- clean Rh(111) surface, surface Rh atom (bonded to 9 Rh, and to I of the adsorbate; 0.1 Å above the adsorbate-free surface's top heavy atom; one of 3 alike) beside reacted HI (split into I (on Rh) and H (on Rh)), surface concentration Γ = 1.01 nm⁻²: r2SCAN ΔSCF on r2SCAN+rVV10 geometries (remark: its lab check passed, but had no case like this; other products may be lower) binding energy of the Rh 3d5/2 photoemission line (zero at the Fermi level, calibrated using one measured line) 306.88 eV, Rh 3d5/2 binding energy shift relative to the substrate peak -0.34 eV, initial-state Rh 3d5/2 chemical shift referenced to the substrate signal -0.43 eV, Rh 3d5/2 XPS shift due to final-state effects, measured from the substrate's own peak 0.09 eV